We ran rev-vdW-DF2 on the decomposition of CH3OH* to CH2OH* + H* on the (10-15) surface of ruthenium precovered with ethylbenzene at 1.8 molecules per square nanometer (1.69 nm² cell, PhEt: ethylbenzene) (remark: this method missed its lab check on clean surfaces' barriers; the clean surface's cell may differ in width) and found that its difference in gas-referenced transition-state energy between the covered and clean surfaces (covered − clean) is 0.45 eV.
We ran rev-vdW-DF2 on the dissociation of adsorbed HCOOH into adsorbed COOH and H on F-precovered Mo(110) (10.7 F atoms per nm²) (1.12 nm² of surface per periodic cell) (remark: this method missed its lab check on clean surfaces' barriers; the layer has a lower arrangement that the search missed; the barrier may be too high, as the path starts above the reactants' lowest state; the layer rearranges into a higher form than its reference, and a lower one may exist) and found that its difference in gas-referenced transition-state energy between the covered and clean surfaces (covered − clean) is 0.32 eV.
We ran RPBE//rev-vdW-DF2 on N2* → 2 N* on O-precovered Rh(111) (9.9 O/nm²) (1.01 nm² of surface per periodic cell) (remark: the barrier may be too high, as the path starts above the reactants' lowest state; the layer rearranges into a higher form than its reference, and a lower one may exist; the search may have missed a lower arrangement of the layer; it binds differently on the clean surface) and found that its difference in gas-referenced transition-state energy between the covered and clean surfaces (covered − clean) is 2.21 eV.
We ran r2SCAN+rVV10//rev-vdW-DF2 on the reaction Ir(MeCp)(cod)* → Ir(cyclo[CCH2CH2CHCHCH2CH2CH])(MeCp)* + H* on Ir(111) precovered with 5.6 NH per nm² (1.61 nm² cell, cod: 1,5-cyclooctadiene) (remark: the same calculation in rev-vdW-DF2 missed its lab check on clean surfaces' barriers; the layer has a lower arrangement that the search missed; the search may have missed a lower arrangement of the layer; it binds differently on the clean surface; the clean surface's value is doubtful) and found that its difference in gas-referenced transition-state energy between the covered and clean surfaces (covered − clean) is 1.17 eV.